Relaxed structures from a DFT study of the aqueous oxidation of the Si-C bond of SiF3-CH2SiH3 (a cluster model of SiC or SiCO) by HO2⁻; 3 further explicit waters, multistep oxidation

They can include metastable forms and fragments. Learned potentials proposed many of the starting structures.

The reactants' complex (1 C, 3 F, 12 H, 5 O and 2 Si atoms, charge -1, singlet), relaxed in B3LYP-D4 in a continuum of water:
23
pbc="F F F"
F 0.703 2.145 1.49
Si 0.146 0.755 2.06
F -0.375 1.221 3.522
F 1.381 -0.174 2.492
C -1.277 -0.018 1.227
Si -1.505 -1.865 1.512
O 0.668 0.307 -1.388
O 1.338 0.064 -0.118
O 2.618 0.586 -3.125
O -0.325 2.769 -1.347
O -0.798 -1.798 -2.044
H -2.186 0.493 1.588
H -1.196 0.149 0.142
H -2.728 -2.33 0.814
H -1.65 -2.143 2.964
H -0.335 -2.623 1.006
H 1.507 -0.894 -0.133
H 1.874 0.493 -2.45
H 2.9 1.51 -3.056
H -0.195 3.092 -0.443
H 0.054 1.839 -1.33
H -0.383 -2.563 -1.621
H -0.238 -1.013 -1.762

The products' complex (1 C, 3 F, 12 H, 5 O and 2 Si atoms, charge -1, singlet), relaxed in B3LYP-D4 in a continuum of water:
23
pbc="F F F"
F 3.167 -0.929 1.125
Si 1.839 -0.238 0.442
F 2.236 1.222 1.23
F 1.509 -1.695 -0.349
C -0.253 0.545 2.143
Si -1.244 1.861 1.212
O -2.053 -1.108 -2.089
O 0.376 -0.377 1.239
O 1.978 0.507 -1.056
O -1.511 -2.165 0.458
O 0.411 -0.277 -3.154
H 0.488 1.018 2.805
H -0.934 -0.04 2.782
H -1.871 2.791 2.189
H -2.31 1.217 0.403
H -0.362 2.632 0.3
H 0.99 0.028 -2.413
H -1.183 -0.816 -2.443
H -1.853 -1.492 -1.207
H -1.132 -3.053 0.383
H 2.17 1.455 -1.011
H 0.298 0.502 -3.718
H -0.756 -1.587 0.732

An intermediate (1 C, 3 F, 12 H, 5 O and 2 Si atoms, charge -1, singlet), relaxed in B3LYP-D4 in a continuum of water:
23
pbc="F F F"
F -1.868 0.775 1.186
Si -0.223 1.424 1.377
F -0.895 2.656 2.243
F 1.312 2.17 1.514
C 0.314 -0.117 2.292
Si 0.992 -1.485 1.217
O -2.116 0.322 -1.863
O -2.803 -0.539 -0.928
O -0.128 1.616 -0.288
O 1.797 0.676 -1.959
O -0.084 -1.136 -2.8
H -0.537 -0.54 2.85
H 1.104 0.137 3.018
H 1.344 -2.679 2.034
H 0.007 -1.919 0.192
H 2.226 -1.054 0.506
H -0.896 1.285 -0.799
H 1.189 1.077 -1.288
H -1.395 -0.275 -2.224
H -2.51 -0.159 -0.064
H 0.012 -1.932 -2.255
H 0.666 -0.549 -2.523
H 2.492 0.245 -1.437

An intermediate (1 C, 3 F, 12 H, 5 O and 2 Si atoms, charge -1, singlet), relaxed in B3LYP-D4 in a continuum of water:
23
pbc="F F F"
F 2.08 1.436 -2.374
Si 1.409 1.263 -0.878
F 2.359 2.579 -0.332
F 0.06 2.189 -0.668
C 2.064 0.134 0.467
Si 1.18 0.312 2.106
O 0.412 -0.104 -1.458
O -0.484 0.216 -2.552
O -2.835 0.554 -1.237
O -2.661 -1.349 0.728
O -0.426 -2.422 -0.397
H 1.994 -0.925 0.175
H 3.127 0.366 0.647
H 1.73 -0.638 3.111
H -0.274 0.034 1.974
H 1.33 1.686 2.655
H -1.345 0.371 -2.076
H -2.811 -0.092 -0.485
H -2.867 1.427 -0.817
H -1.839 -1.793 0.395
H -2.394 -0.933 1.561
H 0.245 -2.729 0.231
H -0.057 -1.581 -0.777

An intermediate (1 C, 3 F, 12 H, 5 O and 2 Si atoms, charge -1, singlet), relaxed in B3LYP-D4 in a continuum of water:
23
pbc="F F F"
F -0.436 -2.621 0.952
Si -0.656 -0.914 0.918
F -0.331 -0.795 2.576
F -2.313 -1.163 1.199
C -0.863 0.932 0.476
Si -0.756 2.106 1.914
O 1.99 -1.84 0.835
O 1.095 -0.751 0.472
O -1.093 -1.344 -1.054
O -0.028 0.214 -2.928
O 2.299 0.477 -1.568
H -0.106 1.256 -0.257
H -1.844 1.077 -0.006
H -0.971 3.518 1.476
H 0.579 2.078 2.573
H -1.783 1.836 2.956
H 1.372 -2.599 0.874
H -0.686 -0.761 -1.762
H -0.849 -2.255 -1.279
H 0.873 0.377 -2.544
H 0.128 -0.263 -3.758
H 1.875 0.053 -0.772
H 2.505 1.383 -1.294
